* alpha-Al2O3 (R-3c, rhombohedral), substitutional phosphorus on the aluminum site, 1×10²⁰ cm⁻³ defects in the -2 charge state, P displaced from the lattice site on relaxation, without phonon–carrier scattering: HSE06 (partly with r²SCAN force constants) + T-matrix and Boltzmann transport (remark: the same calculation in r2SCAN missed its lab check on dopants that give free carriers) mean phonon-defect scattering rate from the mass change alone (2 THz) 0.0016 ns⁻¹, mean phonon-defect scattering rate from the mass change alone (3 THz) 0.0091 ns⁻¹, mean phonon-defect scattering rate from the mass change alone (4 THz) 0.033 ns⁻¹, mean phonon-defect scattering rate from the mass change alone (6 THz) 0.30 ns⁻¹, mean phonon-defect scattering rate from the mass change alone (8 THz) 1.8 ns⁻¹, mean phonon-defect scattering rate from the mass change alone (12 THz) 2.4 ns⁻¹
* clean Ru(0001) surface, reaction HfCl4 → HfCl4* (between the inhibitors) at a full inhibitor layer of ethanol (bound by EtOH → C2H5O* + ½ H2; 5.7 per nm²), 1.57 nm² surface unit cell, gas-phase pressure of 10 Pa: transition-state theory on rev-vdW-DF2//r²SCAN+rVV10 (remark: not checked against measurements; from a constrained structure, not a true saddle; the inhibitors move aside, over an unknown barrier; the top may be a constrained point on the way into the layer; with estimated vibrations) log10 of the net rate per site in s⁻¹, ignoring competing reactions (150 °C) -1.7, log10 of the net rate per site in s⁻¹, ignoring competing reactions (250 °C) -1.5, log10 of the net rate per site in s⁻¹, ignoring competing reactions (350 °C) -1.4
* clean Cu(111) surface, reaction Hf(OtBu)4 → Hf(OtBu)3* + OtBu* (Hf(OtBu)4 = tetrakis(tert-butoxo)hafnium) at a full inhibitor layer of 3-hexyne (bound by hexyne → C6H9* + ½ H2; 2.7 per nm²), less one molecule per cell,, 1.48 nm² surface unit cell, gas-phase pressure of 10 Pa: transition-state theory on rev-vdW-DF2//r²SCAN+rVV10 (remark: not checked against measurements; the inhibitors move aside, over an unknown barrier; with estimated vibrations) log10 of the net rate per site in s⁻¹, ignoring competing reactions (150 °C) -21.7, log10 of the net rate per site in s⁻¹, ignoring competing reactions (250 °C) -19.8, log10 of the net rate per site in s⁻¹, ignoring competing reactions (350 °C) -19.2
* decomposition of adsorbed W(CH3)Cl4 to adsorbed WCl4 and adsorbed CH3 on the W(110) surface: harmonic transition-state theory on r²SCAN+rVV10//rev-vdW-DF2 (remark: the same calculation in rev-vdW-DF2 missed its lab check on barriers) log10 of the forward rate constant in s⁻¹ (200 °C) 9.7, log10 of the forward rate constant in s⁻¹ (300 °C) 10.2, log10 of the forward rate constant in s⁻¹ (400 °C) 10.6, log10 of the backward rate constant in s⁻¹ (300 °C, per site at unit coverages) 3.2
* zinc-blende InP (F-43m), Ge migration by the vacancy mechanism, path: the lowest for long-range travel, on In's site, paired with a vacancy of In, charge -2: DD-r²SCAN migration barrier 2.72 eV
* gaseous YOF, name: fluorooxoyttrium: ωB97X-D3(BJ) Hirshfeld charge on the Y atom 1.04 e, Hirshfeld charge on the O atom -0.64 e, Hirshfeld charge on the F atom -0.41 e
* step Ta(CH3O)5* + H* → Ta(CH3O)4* + CH3OH* on TaSi2(10-12) with Si termination: r²SCAN+rVV10//rev-vdW-DF2 (remark: the same calculation in rev-vdW-DF2 missed its lab check; the saddle is only one stage's, and another may be higher; DFT didn't follow the whole path) activation barrier from the separately adsorbed reactants 1.74 eV
* gas-phase dissociative electron attachment e⁻ + 1-C4F8 → CF3CFCFCF2⁻ + F, parent molecule: octafluoro-1-butene: r²SCAN-D4//ωB97X-D3(BJ) (remark: not checked against measurements) thermochemical threshold energy at 0 K 2.38 eV
* amorphous Ta2O5 with 4.7 OH/nm², reaction OH* + AcOH → OAc* + H2O (AcOH = acetic acid), 1.27 nm² surface unit cell, gas-phase pressure of 10 Pa: transition-state theory on r²SCAN+rVV10 (remark: this method missed its lab check on sticking probabilities; an approximate top, which may be no true saddle; an upper limit; one patch of a glass that a learned potential made; the slab has a lower form; with estimated vibrations) log10 of the net rate per site in s⁻¹, ignoring competing reactions (150 °C) 2.8, log10 of the net rate per site in s⁻¹, ignoring competing reactions (250 °C) 4.4, log10 of the net rate per site in s⁻¹, ignoring competing reactions (350 °C) 4.4, log10 of the net rate per site in s⁻¹, ignoring competing reactions (450 °C) 4.4
* rock salt AlN with compensating vacancies on 4.17% of the cation sites and compensating vacancies on 4.17% of the N sites, unstrained Al46N46 supercell: PBEsol (remark: the same calculation in r2SCAN+rVV10 missed its lab check) energy relative to the wurtzite phase 157.2 meV per formula unit
* wz-AlN:B,Y with 4.17% B and 4.17% Y as percentages of all cation sites, zero external stress, random alloy modelled by one Al44B2Y2N48 SQS: LDA (remark: the same calculation in r2SCAN+rVV10 missed its lab check) electromechanical coupling kt² 8.2 %
* Ge (Fd-3m), Frank partial of vacancy type, Burgers vector 1/3⟨111⟩, line along ⟨110⟩, fault plane (111), lowest core structure found, dipole array with cores 16 Å apart: dielectric-dependent r²SCAN hybrid on r²SCAN geometries (remark: the same calculation in HSE06 missed its lab check; the cell has little or no gap, so it may not be converged; an electronic state is unsure) highest filled level above the bulk valence band (with a bulk gap of 0.59 eV) -0.01 eV, lowest empty level above the bulk valence band (with a bulk gap of 0.59 eV) 0.10 eV
* [Al(C3H7NO2)(OH)(H2O)4]2+ (solvent: water), octahedral, singlet, ligand bound by 1 carboxyl O, protonated at amine N; ligand, in any protonation state: L-alaninate: B3LYP-D4/C-PCM with 12 explicit outer waters mean bond length from Al to the ligand's carboxyl O 1.886 Å, mean bond length from Al to hydroxide 1.820 Å, mean bond length from Al to water 1.948 Å, number of hydrogen bonds donated to the outer waters 9, number of hydrogen bonds accepted from the outer waters 5
* protolytic elimination of CH3CHCH2 from Ni(CH2CHCH2)2 + N2H4 to form Ni(CH2CHCH2)(NH2NH) in the gas phase: CCSD(T)//ωB97X-D3(BJ) (remark: the same calculation in ωB97M-V missed its lab check on transition metals' reaction enthalpies; a large T1 diagnostic) reaction enthalpy at 298 K 15.2 kJ/mol
* anatase TiO2, complex of substitutional magnesium on the titanium site and a vacant oxygen site, most favourable atomic arrangement for each defect charge: r2SCAN (remark: not checked against measurements) relaxation volume (charge 0) 4.4 Å³, slope of the formation energy with tensile biaxial strain in the (001) plane (charge 0) -43 meV/%, slope of the formation energy with tensile strain under uniaxial stress along [100] (charge 0, minimum over orientations) -53 meV/%, slope of the formation energy with tensile strain under uniaxial stress along [100] (charge 0, maximum over orientations) 18 meV/%
* initially bare, fully dehydroxylated (siloxane-bridged) α-quartz SiO2(0001) after loss of 4.9 O/nm² and uptake of 2 F per O lost, reaction O(surface) + F2(g) → 2 F(surface) + 1/2 O2(g), surface unit cell of 1.44 nm²: rev-vdW-DF2//r²SCAN+rVV10 (remark: not checked against measurements; a rebuilt layer, which a real surface needn't reach) mean reaction energy (from zero up to this coverage) -4.56 eV
* isolated neutral Ti–Cd diatomic system, zero of energy at infinitely separated atoms, lowest electronic state obtained: scalar-relativistic Hartree-Fock (remark: not checked against measurements) interaction energy (2.2 Å apart) 2.851 eV, interaction energy (2.4 Å apart) 1.734 eV, interaction energy (2.6 Å apart) 1.160 eV
* Si, interstitial rhenium atom, μ_tot(q = 0) = 1 μB, μ_tot(q = -1) = 2 μB: DD-r²SCAN (remark: the spin is unsure) transition level above valence band (0/-1) 1.01 eV, transition level below conduction band (0/-1) 0.14 eV; vs experiment: Si (Fd-3m): defect level below the conduction band 0.07 eV (for Re, acceptor, probably interstitial)
* amorphous Si3N4, one Ne atom: r²SCAN on r²SCAN+rVV10 geometries (remark: not checked against measurements; a learned potential made the glass) solution energy at the lowest site (from the free gas, negative if bound, median over 5 cells) 0.28 eV
* water-solvated anion C7H5O3⁻, singlet, protonated at phenolic O; ligand, in any protonation state: salicylate: ωB97M-V/SMD//B3LYP-D4 with 12 explicit outer waters mean total intrinsic atomic orbital charge on the outer waters -0.29 e
* gaseous AlF3(thf), thf: tetrahydrofuran: PBE0-D3(BJ) dipole moment 7.31 D, HOMO energy -9.46 eV, theoretical HOMO-LUMO gap 8.86 eV, zero-point energy 335.1 kJ/mol, standard entropy at 298 K 426 J/(mol K), harmonic wavenumber of the strongest infrared band 864 cm-1
* clean Mo(110) surface, surface Mo atom (bonded to 10 Mo, and to I of the adsorbate; level with the adsorbate-free surface's top heavy atom; one of 3 alike) beside reacted HI (split into I (on Mo) and H (on Mo)), surface coverage 0.89 nm⁻²: RPBE ΔSCF on r²SCAN+rVV10 geometries (remark: its lab check passed, but had no case like this; other products may be lower) core-level Mo 3d5/2 binding energy (from the Fermi level, calibrated to one measured line) 227.66 eV, core-level Mo 3d5/2 binding-energy shift (relative to the substrate's own line) -0.23 eV
* CuCl2(001) slab, ligand transfer Cl* + H(Me2amd) → Me2amd* + HCl (Me2amd = N,N'-dimethylacetamidinate), which hands Me2amd to a top Cu atom (originally bonded to 4 Cl), surface unit cell of 1.67 nm²: RPBE//r²SCAN+rVV10 (remark: r2SCAN+rVV10 missed its lab check on barriers; a higher saddle may lie on the way; a lower magnetic state may exist; a lower path may exist; a surface atom is also pulled from its site; its electronic state is in doubt; the product has a lower form; the saddle may be that of another motion) overall barrier (largest rise from any state to a later one, desorption included) 1.45 eV
* the gas-phase dissociative electron attachment e⁻ + AcOMe → CH3OC(O)CH2 + H⁻, parent molecule: methyl acetate: CCSD(T)//ωB97X-D3(BJ) (remark: not checked against measurements) thermochemical threshold energy at 0 K 3.47 eV
* amorphous HfO2 on amorphous SiO2, mean line of the regular Si atoms inside the amorphous SiO2 in a stack: r²SCAN ΔSCF on HSE06 geometries (remark: one small model of the interface) core-level Si 2p binding energy (from the valence band maximum of amorphous HfO2, calibrated to one measured line) 100.88 eV
* CuAl(110) surface (C2/m, monoclinic), outer planes as cut: Cu/Cu/Cu/Al at depths of 0.0/0.4/0.8/1.0 Å, axes: 12.1 × 4.1 × 6.9 Å: r²SCAN+rVV10//rev-vdW-DF2 (remark: not checked against measurements) surface energy (at mid-range chemical potentials) 2.27 J/m²
* Rh (Fm-3m, cubic), substitutional Ni on the Rh site at the (111) intrinsic stacking fault: RPBE on r²SCAN geometries (remark: not checked against measurements; this method finds another magnetic state) segregation energy (on the site nearest the fault plane, negative if bound) -0.068 eV
* the reaction C2H6* → C2H5* + H* on Al/Ni-terminated NiAl(110): rev-vdW-DF2 (remark: this method missed its lab check) activation barrier from the adsorbed reactant 1.31 eV, energy of the transition state relative to the gas-phase reactant 1.11 eV
* SiH2I2(ads) → SiH2I(ads) + I(ads) on Si-terminated IrSi(011) (axes b < a < c): rev-vdW-DF2 (remark: it probably has a faster way to split; the saddle is mainly another motion than the bond's breaking; further bonds break past the saddle) Si-I distance in the transition state (breaking bond) 2.51 Å, magnitude of the transition state's imaginary frequency (rigid slab) 31 cm-1, net Bader charge on the adsorbate in the transition state 0.05 e, zero-point correction to the forward barrier -0.01 eV
* amorphous In-Ga-Zn oxide (In:Ga:Zn = 1:2:1), In atom (bonded to 5 O; to 6 O without the defect; 3.88 Å from the defect) at an O vacancy holding one H (charge +1; as H on metal; the missing O was bonded to 3 Ga; nearest metals Ga at 1.7 Å, Ga at 2.7 Å, Zn at 3.2 Å, Ga at 3.3 Å and Zn at 3.5 Å): HSE06 on r²SCAN geometries (remark: such values missed their lab check, which had only other elements; a learned potential made the glass) quadrupole coupling C_Q of ¹¹⁵In 191 MHz
* C on Si's site near the interface of nitrided SiO2 on 4H-SiC(11-20), 4H-SiC side of interface 2, depth 3.7 Å, site with 4 C neighbors: r2SCAN (remark: one site in one model; the same calculation in HSE06 missed its lab check) effective correlation energy U (charge 0) 3.00 eV, effective correlation energy U (charge -1) 0.27 eV
* amorphous InGaZnO4 with 6.9 OH/nm², reaction MoO2Cl2 → MoO2Cl* + Cl* at a full inhibitor layer of butanethiol (bound by BuSH + OH* → C4H9S* + H2O; 5.2 per nm²), less one molecule per cell,, 1.16 nm² surface unit cell, gas-phase pressure of 10 Pa: transition-state theory on HSE06-D3(BJ)//r²SCAN+rVV10 (remark: not checked against measurements; from a constrained structure, not a true saddle; one patch of a glass that a learned potential made; the slab has a lower form; the top may be a constrained point on the way into the layer; with estimated vibrations) log10 of the rate constant of the reaction from the adsorbed state in s⁻¹ (400 °C) 11.6